First-principles data

* monoclinic hafnium(IV) oxide (P21/c, no. 14), As substitutional on Hf, M_tot = 1 μ_B at q = -4, M_tot = 0 μ_B at q = -5: DFT (r2SCAN) (remark: it has rearranged away from the named sites; one charge is never the lowest (negative U); such values missed their lab check) E_rel (q = -4, from the q = -5 geometry) 0.82 eV, Huang–Rhys factor on the q = -4 potential energy surface, starting from the q = -5 structure 29, accepting-mode phonon energy ħΩ for charge state -4, along the -4/-5 configuration coordinate 21 meV, E_rel (q = -5, from the q = -4 geometry) 0.81 eV, Huang–Rhys factor on the q = -5 potential energy surface, starting from the q = -4 structure 28, accepting-mode phonon energy ħΩ for charge state -5, along the -4/-5 configuration coordinate 21 meV